DFT results

Crystal & System & Functional & Remark & Total adsorption energy of the two co-adsorbed reactants (negative for exothermic adsorption) [eV] \\
\hline
β-Si3N4(0001) with 6.0 NH2 and 6.0 NH per nm² & etch step (*N)2(*NH)GeF + HF(g) + H2O(g) → (*N)2GeF2···*NH2 + H2O(g) (HF adding across the Ge-N back bond (to *NH), with H2O as the proton's relay; Ge in place of the reacting Si atom), 1.50 nm² cell & HSE06-D3(BJ)//r2SCAN+rVV10 & not checked against measurements; a proton is already shared or passed in the adsorbed state & -1.21 \\
OH-terminated α-quartz SiO$_2$(0001) (geminal silanols, 9.7 OH/nm²) & etch step (*O)SiCl3 + HCl(g) + H2O(g) → *OH + H2O(g) + SiCl4(g) (HCl breaking the last Si-O back bond, with H2O as the proton's relay; once the site has reacted with 1 HCl), 1.44 nm² supercell & HSE06-D3(BJ)//r2SCAN+rVV10 with a ωB97M-V cluster correction & not checked against measurements; a proton is already shared or passed in the adsorbed state & -1.00 \\